Calculated properties

When W3Ru2Ni (No. 123) is calculated with GGA-PBEsol (remark: without LO-TO splitting), the ω_max(Γ) is 231 cm-1.